{"compound": "rutile titania", "space_group": "P4₂/mnm", "system": "Pt-for-Ti substitution (PtTi), charge +1, spin 1/2, about C1 symmetry, nucleus: Ti with 6 O at 1.82 to 2.12 Å, 2.12 Å from the atom with the most spin", "method": "PBEsol on HSE06 geometries", "remark": "hardly checked against measurements for such a metal", "⁴⁷Ti isotropic hyperfine coupling constant [MHz]": 1.26, "axial component of the ⁴⁷Ti hyperfine tensor, (A∥ − a_iso)/2 [MHz]": -0.09}
{"compound": "HfO2", "space_group": "Pca21", "system": "F on O's site next to Ti on Hf's site, charge -1, spin 1, on the O site with 3 Hf at a mean 2.10 Å, about C1 symmetry, nucleus: Ti with 6 O at 2.16 to 2.39 Å and 1 F at 2.20 Å, part of the defect and with the most spin", "method": "r²SCAN on HSE06 geometries", "remark": "transition-metal guests' couplings missed their lab check; much of the isotropic part may be the PAW potential's error; the electron may be partly the host's own; the orbital term is left out, and may be large; in a test radical the isotropic part was over 25% off the all-electron value", "⁴⁷Ti isotropic hyperfine coupling constant [MHz]": 21.9}
{"compound": "zircon-type hafnium orthosilicate", "system": "Ti-Al pair (TiHf–AlSi), charge +1, spin 1, about C1 symmetry, nucleus: Ti with 8 O at 1.94 to 2.35 Å, part of the defect, 4.49 Å from the atom with the most spin", "method": "DD-PBE0 on HSE06 geometries", "remark": "transition-metal guests' couplings missed their lab check; much of the isotropic part may be the PAW potential's error; the orbital term is left out, and may be large", "⁴⁷Ti isotropic hyperfine coupling constant [MHz]": 2.00}
{"compound": "antiferrodistortive strontium titanium oxide", "system": "Na-Na pair (NaSr–NaSr), charge -1, spin 1/2, about C1 symmetry, nucleus: Ti with 6 O at 1.84 to 2.09 Å, 2.07 Å from the atom with the most spin, mean of 2 alike", "method": "r²SCAN on HSE06 geometries", "remark": "this charge is never the stable one; some of the distortion may be the host's own; in a test radical the isotropic part was over 25% off the all-electron value", "⁴⁷Ti isotropic hyperfine coupling constant [MHz]": 3.98, "axial component of the ⁴⁷Ti hyperfine tensor, (A∥ − a_iso)/2 [MHz]": -0.20}